Computed values

Formula; Symmetry; System; Functional; Remark; WF [eV]
PtNi₅Al₆(010) surface; Cmmm, No. 65; t_film = 12.3 Å; DFT-PBEsol; -; 4.8
Pt₄Cu₅(100) surface; I4/mmm, No. 139; t_film = 3.9 Å; DFT-PBEsol; -; 5.0
Sr₅Ca(010) surface; Pmmn, No. 59; t_film = 12.5 Å; DFT-r2SCAN; -; 2.5
La₂AgIn₃(11-20) surface; P3m1, No. 156; t_film = 4.9 Å; r²SCAN+SOC; -; 3.7
Mg₂Sc₂Ir₄B(101) surface; I4/mmm, No. 139; t_film = 18.7 Å; DFT-PBEsol; -; 4.1
SrRhNiGa2; I-4m2; (100) surface, 6.2 Å film; DFT-PBEsol; -; 3.6
MgRu₂Al₃; -; slab cut parallel to the (110) plane, ~9 Å thick, indexed on the ordered crystal's axes; DFT-PBEsol; -; 4.5
Sc₂PdCu₂(101) surface; P4/mbm, No. 127; t_film = 12.3 Å; DFT-r2SCAN; -; 3.2
BaCa₃Pd; -; slab cut parallel to the (10-10) plane, ~14 Å thick, indexed on the ordered crystal's axes; DFT-r2SCAN; -; 2.5
NpSb(001) surface; Fm-3m, No. 225; t_film = 9.2 Å; DFT-PBEsol; -; 3.9
IrAuSn₄(101) surface; P4/mmm, No. 123; t_film = 15.0 Å; OFR2; -; 4.1
FeSb₂(010) surface; Pnnm, No. 58; t_film = 16.1 Å; DFT-PBEsol; -; 4.7
NbMo₄(010) surface; Fmmm, No. 69; t_film = 4.5 Å; DFT-HSE06; -; 4.5
AgAl3; Pmmn; (010) surface, 8.0 Å film; DFT-r2SCAN; -; 4.4
Ni₂AgCuIn₂(11-20) surface; P3m1, No. 156; t_film = 6.5 Å; DFT-PBEsol; -; 4.6
PdPt₂Sb₂(10-11) surface; R-3m, No. 166; t_film = 10.3 Å; DFT-PBEsol; -; 4.8
YScSb₂(10-10) surface; P-3m1, No. 164; t_film = 14.5 Å; r²SCAN+SOC; -; 4.6
Ag₃Al(001) surface; C2/c, No. 15; t_film = 7.0 Å; DFT-PBEsol; -; 4.7
Fe₃Ni₈(110) surface; C2/m, No. 12; t_film = 9.5 Å; HSE12s; -; 3.9
AlNbC₂(11-20) surface; R-3m, No. 166; t_film = 7.8 Å; DFT-r2SCAN; -; 4.6
TiPd₃(100) surface; I4/mmm, No. 139; t_film = 7.7 Å; DFT-PBEsol; -; 4.6
NbMoGe₄(110) surface; C2/m, No. 12; t_film = 9.3 Å; DFT-HSE06; -; 4.8
Nb2B3; Cmcm; (001) surface, 6.2 Å film; HSE12s; -; 4.4
NiAu₂In; -; slab cut parallel to the (100) plane, t_film ≈ 8 Å, surface ∥ parent {110}_tet; DFT-r2SCAN; -; 4.7
FeCo₅Ga₄(110) surface; P4/mmm, No. 123; t_film = 6.0 Å; DFT-HSE06; doubtful; 4.5
Ag7Al3; P-1; (001) surface, 14.0 Å film; N12; -; 3.9
ScAuZnAl(110) surface; F-43m, No. 216; t_film = 11.4 Å; DFT-r2SCAN; -; 4.2
TiCoAl₄; -; slab cut parallel to the (010) plane, roughly 10 angstroms thick, using the ordered phase's crystallographic axes, outermost aluminum atoms replaced by platinum; DFT (LDA); -; 4.9
MoRh₂(100) surface; Pnma, No. 62; t_film = 7.1 Å; DFT-r2SCAN; -; 4.7
LaZn₂As₂; -; slab cut parallel to the (10-11) plane, roughly 10 angstroms thick, using the ordered phase's crystallographic axes, outermost zinc atoms replaced by gallium; DFT-r2SCAN; -; 3.5
TiCoAl(10-10) surface; P6₃/mmc, No. 194; t_film = 3.6 Å; DFT-HSE06; -; 3.0
LaPdSi(100) surface; I4₁md, No. 109; t_film = 8.5 Å; DFT-PBEsol; -; 3.4